First-principles data

a single Ir adatom on Ir(111) with Mn in a quarter of its top layer was studied in transition-state theory on r2SCAN+rVV10 with PBEsol's prefactor (remark: not checked against measurements; the program warned about an electronic state; the added element's arrangement is assumed), where its surface-diffusion hop rate per path, lowest-barrier direction, 25 °C equals 100 s⁻¹, its surface-diffusion hop rate per path, lowest-barrier direction, 100 °C equals 12000 s⁻¹, its surface-diffusion hop rate per path, lowest-barrier direction, 250 °C equals 2.9e+06 s⁻¹ and its surface-diffusion hop rate per path, lowest-barrier direction, 400 °C equals 6e+07 s⁻¹.
Within HSE06, Si+Sn co-substituted HfO2 with the tetragonal P42/nmc structure (cation-site fractions: 3.12% Si, 3.12% Sn) (0 GPa, Hf30SiSnO64 quasirandom supercell, single configuration) (remark: not checked against measurements; the tetragonal cell is distorted, and is tetragonal only on average) is found to have a theoretical band gap Eg (counting any defect levels) of 5.81 eV.